Simulation summary

Formula	Case	Theory	Remark	(0/-1) charge transition level above the VBM of Si$_{0.25}$Ge$_{0.75}$ [eV]
interstitial H near the interface of SiO2 on relaxed Si0.25Ge0.75(001)	0.4 Å into the Si0.25Ge0.75 from interface 1, bonded to 2 Si at charge +1, bonded to 1 Si at charge -1	HISS	one site in one model; a metastable level in HSE06; its rebonding leaves an atom further out short of a bond; the same calculation in HSE06 missed its lab check	0.52